Computed values

monoclinic ZnPbMg2Te4 in Pm, +1.5% [100] uniaxial strain
functional: HSE
onset of strong absorption (10 per μm): 2.490 eV
reflectance at 589 nm: 27.89 %
refractive index at 589 nm: 3.238
extinction coefficient at 589 nm: 0.032
refractive index at 193 nm: 1.672
extinction coefficient at 193 nm: 2.142

monoclinic Bi2Sr2O7 in C2/m
functional: r²SCAN
onset of strong absorption (10 per μm): 2.225 eV
reflectance at 589 nm: 18.36 %
refractive index at 589 nm: 2.440
extinction coefficient at 589 nm: 0.347
refractive index at 193 nm: 1.565
extinction coefficient at 193 nm: 0.354

AuCuBi2O2S2 in P-4m2
functional: evGW0@r2SCAN
onset of strong absorption (10 per μm): 1.874 eV
reflectance at 589 nm: 34.85 %
refractive index at 589 nm: 3.735
extinction coefficient at 589 nm: 0.714
refractive index at 193 nm: 2.290
extinction coefficient at 193 nm: 2.151

hexagonal strontium nickelate in P6_3/mmc, at p = 9 GPa
functional: evGW@r2SCAN
onset of strong absorption (10 per μm): 4.436 eV
reflectance at 589 nm: 16.97 %
refractive index at 589 nm: 2.401
extinction coefficient at 589 nm: 0.000
refractive index at 193 nm: 1.292
extinction coefficient at 193 nm: 1.640

orthorhombic KCO2H in Cmcm, (100)-plane biaxial strain: +2%
functional: mBJ
onset of strong absorption (10 per μm): 7.373 eV
reflectance at 589 nm: 2.780 %
refractive index at 589 nm: 1.400
extinction coefficient at 589 nm: 0.000
refractive index at 193 nm: 1.555
extinction coefficient at 193 nm: 0.000

HfGe2SiO8 in Pmmn
functional: HSE
onset of strong absorption (10 per μm): 5.924 eV
reflectance at 589 nm: 10.13 %
refractive index at 589 nm: 1.934
extinction coefficient at 589 nm: 0.000
refractive index at 193 nm: 2.272
extinction coefficient at 193 nm: 0.231

hexagonal LaF3 (lanthanum fluoride) in P6_3/mmc, -1% [0001] uniaxial strain
functional: HSE
onset of strong absorption (10 per μm): 10.05 eV
reflectance at 589 nm: 5.562 %
refractive index at 589 nm: 1.617
extinction coefficient at 589 nm: 0.000
refractive index at 193 nm: 1.715
extinction coefficient at 193 nm: 0.000
measured: unstrained LaF3 (P-3c1): refractive index 1.6 (single crystal, at 550 nm, birefringent)

monoclinic RbBrI6 in C2/m, lattice parameters set to CsBrI6 values
functional: r²SCAN
onset of strong absorption (10 per μm): 1.834 eV
reflectance at 589 nm: 26.38 %
refractive index at 589 nm: 2.743
refractive index at 193 nm: 1.856
extinction coefficient at 193 nm: 0.268